Compound	Space group	System	Method	Remark	Result
Li4Cr3MnO8	P-1	-	r²SCAN	-	total magnetic moment per atom 0.06 Bohr magnetons per atom
Zn3S2Se	P3m1, no. 156	-	optB88-vdW	-	hole eff. mass (directional harmonic avg.) 0.390 m_e
GeTe	-	sheet	r²SCAN	-	CBM depth below vacuum 3.40 eV
Mg6ZnSe7 (magnesium zinc selenide)	R-3m, no. 166	-	mBJ	-	m_e* 0.38 m_e
A15 Nb3Si	Pm-3n, no. 223	at a pressure of 6 GPa	PBE	-	electronic density of states near the Fermi level (within about 0.2 eV) 1.292 states/eV per atom
ScCuTe2 (scandium copper telluride)	P3m1, no. 156	uniaxial strain ∥ [11-20]: -2%	PET-OMat-S+D3(BJ) (machine-learned potential)	-	lowest zone-center optical phonon frequency (negative if imaginary) 70.12 cm⁻¹
CaPd2Ge2	I4/mmm	-	PBE	-	volume 19.3 Å^3/atom
intermetallic LiCu	Pm-3m, no. 221	using the LiAu cell parameters	PBEsol	doubtful	avg. NN distance r_NN 2.672 Å; average of the 8 shortest interatomic distances from the Cu site 2.672 Å